Simulation summary

O3SbSr (space group P2_1/c, monoclinic); r²SCAN; density ρ: 5.97 g/cm3; formation energy with respect to competing phases: 128 meV/atom; cohesion energy: 4.77 eV/atom
CuIIn2Se3 (space group P1, triclinic); r2SCAN+rVV10; electron effective mass m*: 0.17 m₀
C4Hf3Nb (space group Pm-3m, cubic); linear response in PBEsol; λ: 0.39
AuSb6Sn3 (space group R-3m, rhombohedral); r²SCAN; atomic volume: 27.9 Å3/atom